First-principles data

Task: estimate the rev-vdW-DF2 result for the reaction Co(Cp)* + H* → Co* + CpH* on Co/Si-terminated CoSi(100) (remark: the saddle is only one stage's, and another may be higher; DFT didn't follow the whole path).
Answer: dTS(Co-C), breaking bond 2.90 angstrom, transition-state C–H distance for the bond being formed 1.11 angstrom, rigid-slab imaginary frequency at the first-order saddle point, given as a positive number 84 cm⁻¹, total net Bader charge of the adsorbed species in the TS geometry -0.88 e and ZPE correction to the forward barrier 0.04 eV

Q: What does rev-vdW-DF2 give for the elementary step Co(cyclo[C(CHCH3)CHCHCHCH])(ads) → Co(ads) + cyclo[C(CHCH3)CHCHCHCH](ads) on the Co(0001) surface?
A: The dTS(Co-C), breaking bond is 2.53 angstrom, the rigid-slab imaginary frequency at the first-order saddle point, given as a positive number is 23 cm⁻¹, the total net Bader charge of the adsorbed species in the TS geometry is -0.52 e and the ZPE correction to the forward barrier is -0.01 eV.

Task: estimate the rev-vdW-DF2 result for the reaction Co(CH3CH(CH2)CH3)(tmeda)Cl* + H* → Co(tmeda)Cl* + CH3CH(CH3)CH3* on Al/Co-terminated CoAl(110) (tmeda: tetramethylethylenediamine) (remark: the barrier may be far too high, as the path may not begin at the reactant's lowest pose; the path may not begin at the reactant's pose; further bonds break past the saddle).
Answer: dTS(Co-C), breaking bond 2.08 angstrom, transition-state C–H distance for the bond being formed 1.54 angstrom, rigid-slab imaginary frequency at the first-order saddle point, given as a positive number 587 cm⁻¹, total net Bader charge of the adsorbed species in the TS geometry -0.41 e and ZPE correction to the forward barrier 0.06 eV

Q: What does rev-vdW-DF2 give for the reaction Co(EtCp)* + H* → Co* + EtCpH* on Si-terminated CoSi2(111) (EtCpH: 1-ethylcyclopentadiene) (remark: the saddle is only one stage's, and another may be higher; DFT didn't follow the whole path; the saddle is mainly another motion than the bond's breaking)?
A: The dTS(Co-C), breaking bond is 2.78 angstrom, the transition-state C–H distance for the bond being formed is 1.14 angstrom, the rigid-slab imaginary frequency at the first-order saddle point, given as a positive number is 131 cm⁻¹, the total net Bader charge of the adsorbed species in the TS geometry is -0.71 e and the ZPE correction to the forward barrier is 0.03 eV.